clean InP (110) facet, neutral Te atom on P's site, 1.47 nm² supercell by r²SCAN+rVV10 => Te Bader charge, top atomic layer -0.61 e, Bader charge of the Te atom in the second atomic layer -0.66 e, Te Bader charge, third atomic layer -0.69 e, Te Bader charge (4th atomic layer) -0.67 e, Te Bader charge, sixth atomic layer -0.68 e